CdCa₄SrTe₆ (C2/m) | HISS+SOC | lowest ω_opt(Γ) (< 0 if imaginary) 29.44 1/cm
PtRuSc₂ (P4/mmm), +3% (100) biaxial strain, out-of-plane dimension fixed | SOGGA | lowest ω_opt(Γ) (< 0 if imaginary) 115.6 1/cm